{"compound": "Fm-3m CaF2(110) on Fm-3m MgS(100)", "method": "r²SCAN+rVV10", "work of separation [J/m2]": 0.824, "closest atomic contact across the interface [Å]": 2.16, "interface dipole barrier [eV]": -1.93}
{"compound": "4H SiC(11-20)/BN(100) (F-43m) stack", "method": "r²SCAN+rVV10", "work of separation [J/m2]": 4.06, "closest atomic contact across the interface [Å]": 1.48, "interface dipole barrier [eV]": 0.397}
{"compound": "Rh(001) on top of NbN(110)", "method": "r²SCAN+rVV10", "work of separation [J/m2]": 4.47, "W_adh (upper limit 2 × metal surface energy) [J/m2]": 4.47, "wetting angle θ [deg]": 63.0, "interfacial spacing d [Å]": 1.91}
{"compound": "P63/mmc MoTe2(0001) on P-3m1 Pr2O3(0001)", "method": "r²SCAN+rVV10", "work of separation [J/m2]": 0.371, "closest atomic contact across the interface [Å]": 3.28, "interface dipole barrier [eV]": 0.00673}